DFT results

Q: What does r2SCAN+SOC give for neutral Pd_i in Pd2AuSe3 (P-3m1) (36-atom cell, μ_i = μ_i(pure element)) (remark: doubtful: it includes the strain energy of another functional's geometry)?
A: The E_form is -0.2 eV.

Q: What does r²SCAN give for a neutral Cu-on-Ru antisite (site 2 of 2) in Ru2IrCuAl4 (P4/mmm) (32-atom cell)?
A: The average outward relaxation of the first-neighbor shell around the defect is 0.060 Å and the maximum change in position of a host atom is 0.061 Å.